{"formula": "Mo9Se11", "sg": "No. 63", "case": "neutral Mo monovacancy, Wyckoff position 8g (0.19, 0.38, 0.25), Mo-rich limit", "xc": "r2SCAN", "unrelaxed defect formation energy [eV]": 2.42, "change in total magnetic moment [Bohr magnetons]": 1.7}
{"formula": "Li7TaO6", "sg": "No. 146", "case": "neutral Li monovacancy, Li-rich growth, Wyckoff site 9b at x = 0.02, y = 0.73, z = 0.56", "xc": "r2SCAN", "unrelaxed defect formation energy [eV]": 4.87, "change in total magnetic moment [Bohr magnetons]": 1}
{"formula": "In3AlSb4", "sg": "P-43m", "case": "neutral Sb vacancy, Sb-rich", "xc": "r2SCAN+rVV10", "unrelaxed defect formation energy [eV]": 3.64}
{"formula": "LaAsTe", "sg": "No. 62", "case": "neutral La monovacancy, La-rich growth conditions", "xc": "r2SCAN+rVV10", "unrelaxed defect formation energy [eV]": 6.73}
{"formula": "cuprite (red copper oxide)", "case": "neutral O monovacancy, O-rich growth conditions", "xc": "r2SCAN", "unrelaxed defect formation energy [eV]": 4.07, "change in total magnetic moment [Bohr magnetons]": 0.0}
{"formula": "wurtz-stannite Ag2CdSiS4", "case": "neutral S monovacancy, Wyckoff 2a, (x, y, z) = (0, 0.68, 0.31), S-rich chemical potentials", "xc": "r2SCAN", "unrelaxed defect formation energy [eV]": 3.43, "change in total magnetic moment [Bohr magnetons]": 0.0}
{"formula": "delta-FeAl3Si2", "sg": "No. 60", "case": "neutral Fe monovacancy, Fe-rich growth conditions", "xc": "r2SCAN", "unrelaxed defect formation energy [eV]": 3.03, "change in total magnetic moment [Bohr magnetons]": 0.0}
{"formula": "CuInTeS", "sg": "No. 9", "case": "neutral S monovacancy, S-rich growth conditions", "xc": "r2SCAN+rVV10", "unrelaxed defect formation energy [eV]": 3.54, "change in total magnetic moment [Bohr magnetons]": 0.0}
{"formula": "yttrium tetraboride", "sg": "No. 127", "case": "neutral B monovacancy, under B-rich conditions, 8j site with fractional coordinates 0.04, 0.18, 0.5", "xc": "r2SCAN", "unrelaxed defect formation energy [eV]": 3.27}
{"formula": "Ag6Au", "sg": "No. 166", "case": "neutral Ag monovacancy, Ag-rich chemical potential, lattice site 6c, frac. coords. [0, 0, 0.43]", "xc": "r2SCAN", "unrelaxed defect formation energy [eV]": 0.77, "change in total magnetic moment [Bohr magnetons]": 0.0}
{"formula": "Co2MnSn", "sg": "No. 225", "case": "neutral Mn monovacancy, Mn-rich growth conditions", "xc": "r2SCAN", "remark": "ends as Co on Mn's site beside a vacancy of Co", "unrelaxed defect formation energy [eV]": 2.78, "change in total magnetic moment [Bohr magnetons]": 1.1}
{"formula": "ordered GeSe0.875S0.125", "sg": "No. 2", "case": "neutral Se monovacancy, under Se-rich conditions, 2i site with fractional coordinates 0.36, 0.34, 0.35", "xc": "r2SCAN+rVV10", "unrelaxed defect formation energy [eV]": 2.88, "change in total magnetic moment [Bohr magnetons]": 0.0}